At the LDA level, Rb2YScSe4 in P2/m (+1.2% uniaxial strain along [001]) shows a computed E_g^dir of 1.433 eV.
According to HSE06, chalcopyrite AgFeSe2 in I-42d has a computed E_g^dir of 1.819 eV and a maximum atom-resolved spin moment of 3.797 μ_B.